Simulation summary

crystal & space group & case & method & remark & result \\
\hline
ordered Cd$_{0.5}$Hg$_{0.25}$Zn$_{0.25}$Te & Pmm2 & - & hybrid DFT (HSE06) & without LO-TO splitting & highest zone-center phonon 169 cm⁻¹ \\
BaLaH$_5$ & C2/c & - & evGW@r²SCAN & - & calculated band gap 3.97 eV \\
TiV$_4$W & F-43m & under biaxial strain of -2% in the (001) plane & TM & - & volume 14.1 Å³ per atom \\
Rb$_2$SnHg$_2$Te$_4$ & C2/m & - & PET-OMAD-S (machine-learned potential) & - & volume 35.0 Å³ per atom \\
ordered LiTe$_{0.5}$S$_{1.5}$ & Cc & - & DFT (PBEsol) & - & mean distance from the Li site to its 4 nearest neighbours 2.598 Å \\
RuPtCuAl$_3$ & Amm2 & - & DFT (r2SCAN) & - & lattice constant a 3.980 Å; lattice constant b 4.021 Å; lattice constant c 10.39 Å; density 8.802 g/cm³; mean distance to the nearest neighbour 2.493 Å \\
CdGa$_2$S$_3$Se & P1 & - & DFT (r2SCAN) & - & lowest optical phonon at the zone centre (negative if imaginary) 73.91 cm⁻¹; mean electronic relative permittivity 5.646; long-wavelength refractive index (mean over directions) 2.376 \\
Ca4BiTe2Br & I4/mmm & at 0.5 GPa & DFT (LDA) & - & lowest optical phonon at the zone centre (negative if imaginary) 52.98 cm⁻¹ \\
MnFe$_3$ & Pm-3m & - & DFT (r2SCAN) & without LO-TO splitting & highest zone-center phonon 312 cm⁻¹ \\
CuNi2Al3 & P4/mmm & - & DFT (r2SCAN) & - & density 5.999 g/cm³; mean distance to the nearest neighbour 2.486 Å; lattice constant a 2.888 Å; lattice constant c 8.688 Å; mean distance from the Cu site to its 8 nearest neighbours 2.554 Å \\
VRu$_2$ & Immm & under biaxial strain of +0.8% in the (100) plane & DFT (r2SCAN) & - & lowest optical phonon at the zone centre (negative if imaginary) 75.98 cm⁻¹ \\
HfFeIrGa & F-43m & - & PBEsol+SOC & - & density of states within about 0.2 eV of the Fermi level 0.169 states/eV per atom \\